Crystal	System	Method	Remark	Result
AlMe3 adsorbed on amorphous SiO2 with 4.1 Si-CH3 per nm²	coverage 0.69 per nm², intact	HSE06-D3//r²SCAN+rVV10	not checked against measurements; one small patch, and a learned potential made the glass; at best metastable, as a reacted form is lower in r2SCAN+rVV10	adsorption energy with respect to half a free trimethylaluminum dimer -0.33 eV
AlCl3 adsorbed on GaN(0001), with NH2 on three in four of the top Ga atoms and NH3 on the rest	coverage 0.95 per nm², intact	HSE06-D3//r²SCAN+rVV10	not checked against measurements; the slab has an unscreened polarization field	adsorption energy E<sub>ads</sub>, with ½ E(Al<sub>2</sub>Cl<sub>6</sub>) as the adsorbate reference -1.33 eV